## a free-standing (110) film of 6 cation layers cut from rutile (P42/mnm) TiO2, 2×1 cell, bare, doped with 1 Ce for Ti per 38 Å² cell, dopants in the middle layers
r²SCAN+rVV10 results
remark: not checked against measurements
⟨ECoN⟩ of Ce: 5.8
average bond length around cerium: 2.163 Å
average Bader effective charge of Ce: 2.38 e
bond-vector change averaged over bonds far from the dopants: 0.01 Å